Calculations on BaPdO3 [No. 186] with DFT-PBEsol yield an atomic volume of 15 Å^3/atom.

Calculations on Ta3Pt4Cu [No. 47] (keeping the Ta3Ru4Cu lattice) with DFT-HSE06 (remark: without LO-TO splitting) yield a highest phonon wavenumber at q = 0 (without LO–TO splitting) of 263 cm⁻¹.

Calculations on ScAuSe2 [No. 164] with r2SCANh yield a calculated bandgap of 1.0 eV.

With DFT (LDA), we obtain for C7Ge4Si [No. 156] an enthalpy of formation of 0.9 eV per atom.